Simulation summary

1. NaTl(SO4)2 [C2/m]: r2SCAN meta-GGA hole effective mass along the b axis 1.8 m_e, hole effective mass at 3° from [101] 2.9 m_e, hole effective mass at 10° from [101̄] 5.2 m_e
2. K7O2BrCl2 [I4/mmm]: r2SCAN+rVV10 in-plane (ab) electron effective mass 0.47 m_e, effective electron mass in the c direction 0.58 m_e